CH$_{3}$OH* dissociation to CH$_{3}$O* + H* on C$_{6}$H$_{6}$/Mo(110) with 1.7 C$_{6}$H$_{6}$ species/nm² (surface cell area 1.75 nm²) was studied in rev-vdW-DF2 (remark: this method missed its lab check on clean surfaces' barriers; the clean surface's cell may differ in width), where its energy of the transition state less that on the clean surface, both relative to the gas equals 0.14 eV.

Within RPBE//rev-vdW-DF2, the reaction Ru(cymene)(chd)* → Ru(chd)* + cymene* on Ru(10-15) precovered with 5.9 NH per nm² (1.69 nm² cell, chd: 1,3-cyclohexadiene, cymene: p-cymene) (remark: the barrier may be far too high, as the path may not begin at the reactant's lowest pose; the layer rearranges into a higher form than its reference, and a lower one may exist; the search may have missed a lower arrangement of the layer; the clean surface was searched harder than the layer) is found to have an energy of the transition state less that on the clean surface, both relative to the gas of 3.84 eV.

the SiH$_{3}$CH$_{3}$* → SiH$_{2}$CH$_{3}$* + H* elementary reaction on Si-terminated MnP-type RhSi ((011) facet, axes b < a < c) with an F precoverage of 10.1 per nm² (surface cell area 1.58 nm²) was studied in rev-vdW-DF2 (remark: this method missed its lab check on clean surfaces' barriers; the layer has a lower arrangement that the search missed; the surface itself rearranges; counts from the reactant's rearranged layer; may include a further rebuilding of the surface; the barrier may be too low, as DFT didn't follow the whole path; it binds differently on the clean surface), where its energy of the transition state less that on the clean surface, both relative to the gas equals -0.17 eV.

the reaction CoCp(CO)2* → CoCp(CO)* + CO* on Co/Si-terminated CoSi(100) precovered with 6.4 Cl per nm² (surface cell area 1.56 nm²) was studied in RPBE//rev-vdW-DF2 (remark: the barrier may be too high, as the path starts above the reactants' lowest state), where its energy of the transition state less that on the clean surface, both relative to the gas equals 2.43 eV.